Crystal, Space group, System, Theory, Remark, E_surf [J/m2]
thortveitite (Sc2Si2O7), C2/m, "(110) surface, 10.3 Å film", DFT-PBE, -, 0.80
GaSb (gallium antimonide), -, "(1 1 0)-oriented surface, 6.6 Å thick film", PET-OMat-S (machine-learned potential), -, 0.46
orthorhombic NiGe, Pnma, "(010) surface, 3.5 Å film", DFT-r2SCAN, doubtful: it includes the strain energy of another functional's geometry, 1.35
C54 titanium disilicide(1 0 0) slab, -, 4.7 Å thick film, DFT (LDA), -, 2.32
tetrataenite (FeNi), -, "(1 1 0)-oriented surface, 3.5 Å thick film", PET-OMat-S (machine-learned potential), -, 2.45
In2Bi(11-20) slab, P63/mmc, 5.4 Å thick film, PW91, -, 0.30
zirconium carbosulfide MAX phase(11-20) slab, P63/mmc, 5.1 Å thick film, DFT-PBEsol, -, 2.43
CoNi2Si6(10-10) slab, P-3m1, 13.2 Å thick film, DFT-PBE, -, 1.51
galena (PbS), Fm-3m, "(110) surface, 10.6 Å film", CHGNet 0.3.0 (machine-learned potential), -, 0.19
B3 beryllium sulfide(1 1 0) slab, -, 15.5 Å thick film, PET-MAD-S 1.6+D3(BJ) (machine-learned potential), -, 0.89
ordered Ga0.5Al0.5P(11-20) slab, P3m1, 7.7 Å thick film, DFT-r2SCAN, -, 0.87
CsGaS2-mC16(0 0 1) slab, -, 8.3 Å thick film, PET-OMat-S (machine-learned potential), -, 0.33